{"formula": "β-cesium monoantimonide", "sg": "P21/c", "xc": "r2SCAN+rVV10", "mean Bader charge (Cs) [e]": 0.70, "mean Bader charge (Sb) [e]": -0.70}
{"formula": "C17H11NO4", "sg": "P-1", "xc": "r2SCAN+rVV10", "mean Bader charge (C) [e]": 0.30, "mean Bader charge (H) [e]": 0.09, "mean Bader charge (O) [e]": -1.19, "mean Bader charge (N) [e]": -1.27}
{"formula": "Ca2PdGa3", "sg": "Fmmm", "xc": "r2SCAN", "mean Bader charge (Ca) [e]": 1.37, "mean Bader charge (Pd) [e]": -1.15, "mean Bader charge (Ga) [e]": -0.53}
{"formula": "V6AlP", "sg": "Pm-3", "xc": "r2SCAN", "mean Bader charge (V) [e]": 0.34, "mean Bader charge (Al) [e]": -0.39, "mean Bader charge (P) [e]": -1.65}
{"formula": "Y5In3S", "sg": "P63/mcm", "xc": "r2SCAN", "mean Bader charge (Y) [e]": 1.55, "mean Bader charge (In) [e]": -2.05, "mean Bader charge (S) [e]": -1.62}
{"formula": "Pr2MoTe4O14", "sg": "P-1", "xc": "r2SCAN", "mean Bader charge (Pr) [e]": 2.34, "mean Bader charge (Mo) [e]": 2.70, "mean Bader charge (Te) [e]": 2.41, "mean Bader charge (O) [e]": -1.21}
{"formula": "Hf2MoIr", "sg": "Fm-3m", "xc": "r2SCAN", "mean Bader charge (Hf) [e]": 1.47, "mean Bader charge (Mo) [e]": -0.71, "mean Bader charge (Ir) [e]": -2.23}
{"formula": "Ba3Pt2ScO9", "sg": "P-3m1", "xc": "r2SCAN", "mean Bader charge (Ba) [e]": 1.59, "mean Bader charge (Pt) [e]": 1.73, "mean Bader charge (Sc) [e]": 2.08, "mean Bader charge (O) [e]": -1.15}